Simulation summary

tetragonal Ta2NbCo9 [P4/mmm], under uniaxial strain of +1.5% in the [110] direction, other dimensions fixed; GGA-PBE; mean nearest-neighbor separation 2.573 Å; minimum distance from Nb to its nearest neighbors 2.573 Å; maximum distance from Nb to its first-shell neighbors 2.611 Å
rhombohedral GeAs2S2Te2 [R3m], keeping the GeSb2S2Te2 lattice; rVV10; mean nearest-neighbor separation 2.787 Å; average nearest-neighbor distance at the 6-coordinate As site 2.957 Å
HfPtAl2 [Pmc21], on the lattice of TiPtAl2; GGA-PBEsol; mean nearest-neighbor separation 2.662 Å; average nearest-neighbor distance at the 12-coordinate Hf site 2.790 Å
monoclinic SnGeSiN4 [Pm], (100)-plane biaxial strain: -1.5%, cell clamped out of plane; GGA-PBE; mean nearest-neighbor separation 1.830 Å; minimum distance from Si to its nearest neighbors 1.716 Å; maximum distance from Si to its first-shell neighbors 1.820 Å
orthorhombic NiRu [Pmm2], keeping the NiFe lattice; GGA-PBEsol; mean nearest-neighbor separation 2.460 Å; average nearest-neighbor distance at the 12-coordinate Ru site 2.499 Å
Ti2RuFeO6 [R3], -2.25% uniaxial strain along [11-20], other dimensions held; GGA-PBEsol; mean nearest-neighbor separation 1.918 Å; minimum distance from Ru to its nearest neighbors 2.010 Å; maximum distance from Ru to its first-shell neighbors 2.079 Å
Ce3TaO6Cl3 [P63/m], +2.4% biaxial strain in the (0001) plane, other dimensions held; GGA-PBEsol; mean nearest-neighbor separation 2.305 Å; minimum distance from Ce to its nearest neighbors 2.307 Å; maximum distance from Ce to its first-shell neighbors 2.663 Å
orthorhombic CuInSSe [I2_12_12_1], (001)-plane biaxial strain: -4.5%, cell clamped out of plane; DFT-LDA; mean nearest-neighbor separation 2.270 Å; minimum distance from Se to its nearest neighbors 2.317 Å; maximum distance from Se to its first-shell neighbors 2.507 Å
orthorhombic ordered NaCrP0.25As0.75 [Pmm2], under uniaxial strain of +2.4% in the [001] direction, other dimensions fixed; GGA-PBEsol; mean nearest-neighbor separation 2.607 Å; minimum distance from Na to its nearest neighbors 3.061 Å; maximum distance from Na to its first-shell neighbors 3.640 Å
tetragonal AsF4I [P4/nmm], keeping the PF4I lattice; PBE+D3(BJ); mean nearest-neighbor separation 2.017 Å; average nearest-neighbor distance at the 4-coordinate As site 1.738 Å
tetragonal Pb2HfSnO6 [P4mm], (001)-plane biaxial strain: +1%, cell clamped out of plane; GGA-PBEsol; mean nearest-neighbor separation 2.148 Å; minimum distance from Sn to its nearest neighbors 2.001 Å; maximum distance from Sn to its first-shell neighbors 2.103 Å
In3Ga2As2Sb3 [Cm], +1.5% uniaxial strain along [100], other dimensions held; GGA-PBEsol; mean nearest-neighbor separation 2.607 Å; minimum distance from As to its nearest neighbors 2.487 Å; maximum distance from As to its first-shell neighbors 2.671 Å
tetragonal SnTiO4 [I4_1md], keeping the GeTiO4 lattice; GGA-PBE; mean nearest-neighbor separation 1.913 Å; average nearest-neighbor distance at the 6-coordinate Sn site 1.996 Å
monoclinic GeSi2N4 [Pm], [001]–[010] shear strain: +3.38%; GGA-PBEsol; mean nearest-neighbor separation 1.749 Å; minimum distance from Si to its nearest neighbors 1.724 Å; maximum distance from Si to its first-shell neighbors 1.767 Å
W3Se5Te, sheet; r2SCAN meta-GGA; mean nearest-neighbor separation 2.554 Å; vertical distance between the top and bottom atoms 3.573 Å; lattice parameter a 3.356 Å; unit-cell parameter b 17.41 Å; average nearest-neighbor distance at the 6-coordinate W site 2.569 Å
trigonal YBiAl2O6 [P-3m1], keeping the LaBiAl2O6 lattice; r2SCAN meta-GGA; mean nearest-neighbor separation 1.974 Å; average nearest-neighbor distance at the 6-coordinate Y site 2.317 Å
hexagonal Ba2Mn2Sb2O [P6_3/mmc], under uniaxial strain of -1.5% in the [0001] direction, other dimensions fixed; GGA-PBE; mean nearest-neighbor separation 2.563 Å; minimum distance from O to its nearest neighbors 2.001 Å; maximum distance from O to its first-shell neighbors 2.001 Å
monoclinic ordered InGa0.5Al0.5O3 [Cm], [100]–[010] shear strain: +2.25%; GGA-PBEsol; mean nearest-neighbor separation 1.935 Å; minimum distance from O to its nearest neighbors 1.859 Å; maximum distance from O to its first-shell neighbors 2.369 Å
rhombohedral ReNa2Cl6 [R-3], keeping the ReAg2Cl6 lattice; rVV10; mean nearest-neighbor separation 2.462 Å; average nearest-neighbor distance at the 3-coordinate Na site 2.722 Å
Ba3SnO4, freestanding sheet, keeping the Sr3SnO4 lattice; GGA-PBE; mean nearest-neighbor separation 2.358 Å; vertical distance between the top and bottom atoms 3.117 Å; average nearest-neighbor distance at the 5-coordinate Ba site 2.602 Å
Pd2GeSi [P21], on the lattice of Ni2GeSi; GGA-PBEsol; mean nearest-neighbor separation 2.403 Å; average nearest-neighbor distance at the 13-coordinate Pd site 2.620 Å
Ge2SSe3, sheet; GGA-PBEsol; mean nearest-neighbor separation 2.484 Å; vertical distance between the top and bottom atoms 3.050 Å; lattice parameter a 3.516 Å; unit-cell parameter b 6.116 Å; average nearest-neighbor distance at the 6-coordinate Ge site 2.516 Å
BiAsS3, freestanding sheet; GGA-PBEsol; mean nearest-neighbor separation 2.439 Å; vertical distance between the top and bottom atoms 4.910 Å; lattice parameter a 3.751 Å; unit-cell parameter b 10.64 Å; average nearest-neighbor distance at the 3-coordinate As site 2.393 Å
brookite titanium dioxide, under uniaxial strain of -3% in the [001] direction, other dimensions fixed; GGA-PBE; mean nearest-neighbor separation 1.880 Å; minimum distance from O to its nearest neighbors 1.859 Å; maximum distance from O to its first-shell neighbors 2.047 Å
monoclinic PdNi7 [P2/m], (001)-plane biaxial strain: +3%, cell clamped out of plane; GGA-PBEsol; mean nearest-neighbor separation 2.479 Å; minimum distance from Pd to its nearest neighbors 2.569 Å; maximum distance from Pd to its first-shell neighbors 2.592 Å
NaH [Fm-3m], +2.4% uniaxial strain along [001], other dimensions held; GGA-PBEsol; mean nearest-neighbor separation 2.396 Å; minimum distance from Na to its nearest neighbors 2.396 Å; maximum distance from Na to its first-shell neighbors 2.453 Å
orthorhombic HfVRe [Imma], [001]–[100] shear strain: +3%; GGA-PBEsol; mean nearest-neighbor separation 2.701 Å; minimum distance from V to its nearest neighbors 2.552 Å; maximum distance from V to its first-shell neighbors 2.607 Å
C15 CaPd2 [Fd-3m], on the lattice of EuPd2; GGA-PBEsol; mean nearest-neighbor separation 2.866 Å; average nearest-neighbor distance at the 16-coordinate Ca site 3.213 Å
ordered W0.5Mo0.5Se2, freestanding sheet, +1.5% in-plane uniaxial strain perpendicular to the shortest lattice vector, other dimensions fixed; GGA-PBEsol; mean nearest-neighbor separation 2.523 Å; vertical distance between the top and bottom atoms 3.322 Å; minimum distance from Se to its nearest neighbors 2.520 Å; maximum distance from Se to its first-shell neighbors 2.535 Å
BSb, sheet; GGA-PBEsol; mean nearest-neighbor separation 2.143 Å; vertical distance between the top and bottom atoms 0.000 Å; lattice parameter a 3.712 Å; average nearest-neighbor distance at the 3-coordinate Sb site 2.143 Å
rhombohedral ordered Ge0.6Si0.4 [R3m], (100)-plane biaxial strain: +3%, cell clamped out of plane; GGA-PBEsol; mean nearest-neighbor separation 2.442 Å; minimum distance from Si to its nearest neighbors 2.416 Å; maximum distance from Si to its first-shell neighbors 2.473 Å
tungsten ditelluride (WTe2), freestanding sheet, +0.75% in-plane biaxial strain; GGA-PBE; mean nearest-neighbor separation 2.748 Å; vertical distance between the top and bottom atoms 3.615 Å; minimum distance from W to its nearest neighbors 2.748 Å; maximum distance from W to its first-shell neighbors 2.748 Å